Simulation summary

SrMg2RhGa (P4/mmm, No. 123) by r2SCAN meta-GGA => average Bader volume of Sr 22.8 Å3, average Bader volume of Mg 10.8 Å3, average Bader volume of Rh 48.1 Å3, average Bader volume of Ga 27.5 Å3
Y2MgSnN (P4/mmm, No. 123) by r2SCAN meta-GGA => wavelength of the dip in reflectivity 410 nm, R_min at the reflectivity dip 38 %
SrPd6Si4 (P-6m2, No. 187) by r2SCAN meta-GGA (remark: metallic, and in good metals electrons carry most of the heat) => B/G ratio 3.23, longitudinal elastic wave velocity (vl) 5.19 km/s, transverse sound velocity 2.43 km/s, mean acoustic wave velocity 2.74 km/s, characteristic Debye temperature Θ 325 K, minimum lattice thermal conductivity 0.89 W/(m K)
Tl3Sc2InTe6 (C2/m, No. 12) by r2SCAN+rVV10 => Fermi-level DOS including spin-orbit effects 0.18 per eV per atom
Ni3Ge (Pmmn, No. 59) by r2SCAN meta-GGA => average Bader volume of Ni 10.5 Å3, average Bader volume of Ge 12.5 Å3
CaNiSn (Pnma) by r2SCAN meta-GGA => wavelength of the dip in reflectivity 620 nm, R_min at the reflectivity dip 39 %
La2IrZn (P2_1/m, No. 11) by r2SCAN meta-GGA => ρλ product along the least favorable axis 19.9 ×10⁻¹⁶ Ω m²
NbFeRuSn (F-43m, No. 216) by r2SCAN meta-GGA => colour parameter L* 77, a* value 2, CIELAB b* -3, C*ab 3
Zr2VZnN (P4/mmm, No. 123) by r2SCAN meta-GGA => Re εr at 633 nm wavelength 8.1, Im(ε) at 633 nm 29
MgTi5N6 (C2/m, No. 12) by r2SCAN meta-GGA => C11 541 GPa, C12 136 GPa, C13 140 GPa, C22 546 GPa, C23 152 GPa, C33 529 GPa
YRhInGa4 (P4/mmm, No. 123) by r2SCAN meta-GGA => C11 172 GPa, C12 43.1 GPa, C13 60.3 GPa, C33 172 GPa, C44 43.6 GPa, C66 42.3 GPa
TaAuZn (P4/nmm) by r2SCAN meta-GGA => Im ε_inter at ħω = 0.5 eV 39, Im ε_inter at ħω = 0.75 eV 34, Im ε_inter at ħω = 1 eV 26, Im ε_inter at ħω = 1.25 eV 21, Im ε_inter at ħω = 1.5 eV 29, Im ε_inter at ħω = 2 eV 23